DFT results

Compound & Symmetry & Functional & Result \\
\hline
barium lead antimonide BaPb2Sb2 & R-3m & r2SCAN+rVV10 & Ba 5p orbital occupancy per atom 6.0; band center ε_5p − EF of occupied Ba states -14.02 eV; Pb 6s orbital occupancy per atom 1.8; band center ε_6s − EF of occupied Pb states -8.48 eV; Pb 6p orbital occupancy per atom 2.1; Sb 5s orbital occupancy per atom 1.7 \\
Tm2Cr2C3 & C2/m & r2SCAN meta-GGA & Tm 5d orbital occupancy per atom 2.0; Cr 3d orbital occupancy per atom 5.0; band center ε_3d − EF of occupied Cr states -2.80 eV; C 2p orbital occupancy per atom 3.2; band center ε_2p − EF of occupied C states -3.67 eV \\
Mn3InSb5 & P6/mmm & r2SCAN meta-GGA & Mn 3d orbital occupancy per atom 5.8; band center ε_3d − EF of occupied Mn states -2.40 eV; In 5s orbital occupancy per atom 1.9; band center ε_5s − EF of occupied In states -4.39 eV; In 5p orbital occupancy per atom 1.1; Sb 5s orbital occupancy per atom 1.8 \\
C10H12AgN7O3 & P-1 & r2SCAN+rVV10 & N 2p orbital occupancy per atom 3.2; N 2p-band center vs. VBM (occupied states) -5.15 eV; H 1s orbital occupancy per atom 0.6; H 1s-band center vs. VBM (occupied states) -6.38 eV \\
Zr2PdPtCu2Al2 & P-4m2 & r2SCAN meta-GGA & Cu 3d orbital occupancy per atom 9.7; band center ε_3d − EF of occupied Cu states -3.23 eV; Al 3p orbital occupancy per atom 2.6; band center ε_3p − EF of occupied Al states -3.18 eV \\
NaMn3(HPO4)2(PO4) & C2/c & r2SCAN+U & Mn 3d orbital occupancy per atom 5.2; Mn 3d-band center vs. VBM (occupied states) -2.40 eV; H 1s orbital occupancy per atom 0.4; H 1s-band center vs. VBM (occupied states) -9.33 eV; P 3p orbital occupancy per atom 1.1; P 3p-band center vs. VBM (occupied states) -6.63 eV \\
strontium nickel platinum germanide Sr2Ni3PtGe4 & P-4m2 & r2SCAN meta-GGA & Ge 4p orbital occupancy per atom 3.2; band center ε_4p − EF of occupied Ge states -3.18 eV \\
Nb2SiSe4 & P21/c & r2SCAN+rVV10 & Nb 4d orbital occupancy per atom 4.2; Nb 4d-band center vs. VBM (occupied states) -3.18 eV; Si 3p orbital occupancy per atom 2.5; Se 4p orbital occupancy per atom 4.3; Se 4p-band center vs. VBM (occupied states) -3.81 eV \\
Sr2Co2Ge2C & C2/m & r2SCAN meta-GGA & Co 3d orbital occupancy per atom 7.9; band center ε_3d − EF of occupied Co states -2.36 eV; Ge 4s orbital occupancy per atom 1.6; band center ε_4s − EF of occupied Ge states -8.71 eV; Ge 4p orbital occupancy per atom 3.4; band center ε_4p − EF of occupied Ge states -2.60 eV \\
CaMgIn2 intermetallic & P4/mmm & r2SCAN meta-GGA & In 5s orbital occupancy per atom 1.5; band center ε_5s − EF of occupied In states -5.20 eV; In 5p orbital occupancy per atom 2.7; band center ε_5p − EF of occupied In states -2.10 eV \\
barium nickel phosphide Ba3Ni2P4 & C2/m & r2SCAN meta-GGA & Ba 5p orbital occupancy per atom 6.0; band center ε_5p − EF of occupied Ba states -13.59 eV; Ni 3d orbital occupancy per atom 8.9; band center ε_3d − EF of occupied Ni states -2.06 eV; P 3p orbital occupancy per atom 4.3; band center ε_3p − EF of occupied P states -3.05 eV \\
Na2Sc2ThTe6 & C2/m & r2SCAN+rVV10 & Sc 3d orbital occupancy per atom 1.6; Sc 3d-band center vs. VBM (occupied states) -1.90 eV; Th 6d orbital occupancy per atom 2.4; Th 5f orbital occupancy per atom 0.6; Th 5f-band center vs. VBM (occupied states) -1.13 eV; Te 5s orbital occupancy per atom 1.8 \\
yttrium silver aluminum germanide Y3AgAl3Ge2 & P-62m & r2SCAN meta-GGA & Ge 4s orbital occupancy per atom 1.3; band center ε_4s − EF of occupied Ge states -9.11 eV; Ge 4p orbital occupancy per atom 3.0; band center ε_4p − EF of occupied Ge states -3.07 eV \\
lanthanum germanide La5Ge3 & P63/mcm & r2SCAN meta-GGA & La 5d orbital occupancy per atom 2.0; band center ε_5d − EF of occupied La states -1.58 eV; La 4f orbital occupancy per atom 0.1; band center ε_4f − EF of occupied La states -1.19 eV; Ge 4s orbital occupancy per atom 1.4; band center ε_4s − EF of occupied Ge states -7.79 eV \\
Lu3RuO7 & Amm2 & r2SCAN meta-GGA & O 2p orbital occupancy per atom 4.9; O 2p-band center vs. VBM (occupied states) -2.68 eV \\
V3O5F & P-1 & r2SCAN+U & V 3d orbital occupancy per atom 3.0; V 3d-band center vs. VBM (occupied states) -3.24 eV; O 2p orbital occupancy per atom 4.9; O 2p-band center vs. VBM (occupied states) -4.09 eV; F 2p orbital occupancy per atom 5.6; F 2p-band center vs. VBM (occupied states) -6.76 eV \\
Ra2InSbO6 & Fm-3m & r2SCAN meta-GGA & Sb 5p orbital occupancy per atom 1.1; Sb 5p-band center vs. VBM (occupied states) -4.21 eV; O 2p orbital occupancy per atom 5.2; O 2p-band center vs. VBM (occupied states) -1.57 eV \\
C15H9NO4S & P-1 & r2SCAN+rVV10 & N 2p orbital occupancy per atom 3.7; N 2p-band center vs. VBM (occupied states) -6.44 eV; S 3p orbital occupancy per atom 3.9; S 3p-band center vs. VBM (occupied states) -3.31 eV \\
Mg2TiPd3 intermetallic & P4/mmm & r2SCAN meta-GGA & Ti 3d orbital occupancy per atom 2.8; band center ε_3d − EF of occupied Ti states -2.50 eV; Pd 4d orbital occupancy per atom 9.5; band center ε_4d − EF of occupied Pd states -3.59 eV \\
magnesium zinc fluoride Mg2ZnF6 & P-3m1 & r2SCAN meta-GGA & Zn 3d orbital occupancy per atom 10; Zn 3d-band center vs. VBM (occupied states) -2.49 eV; F 2p orbital occupancy per atom 5.8; F 2p-band center vs. VBM (occupied states) -2.16 eV \\
Eu2(CO3)3 & C2 & r2SCAN meta-GGA & Eu 5d orbital occupancy per atom 1.1; Eu 5d-band center vs. VBM (occupied states) -3.68 eV; Eu 4f orbital occupancy per atom 6.2; Eu 4f-band center vs. VBM (occupied states) -1.07 eV; C 2p orbital occupancy per atom 1.4; C 2p-band center vs. VBM (occupied states) -5.73 eV \\
Ti12PdAl3 intermetallic & P4/mmm & r2SCAN meta-GGA & Ti 3d orbital occupancy per atom 2.9; band center ε_3d − EF of occupied Ti states -1.24 eV; Pd 4d orbital occupancy per atom 9.2; band center ε_4d − EF of occupied Pd states -3.63 eV; Al 3p orbital occupancy per atom 2.7; band center ε_3p − EF of occupied Al states -2.44 eV \\
scandium trialuminide (ScAl3) & P63/mmc & r2SCAN meta-GGA & Sc 3d orbital occupancy per atom 2.2; band center ε_3d − EF of occupied Sc states -2.08 eV; Al 3p orbital occupancy per atom 2.2; band center ε_3p − EF of occupied Al states -3.69 eV \\
C20H26N4O6S2 & P-1 & r2SCAN+rVV10 & C 2p orbital occupancy per atom 2.8; C 2p-band center vs. VBM (occupied states) -5.14 eV; H 1s orbital occupancy per atom 0.6; H 1s-band center vs. VBM (occupied states) -6.01 eV; O 2p orbital occupancy per atom 4.7; O 2p-band center vs. VBM (occupied states) -3.78 eV \\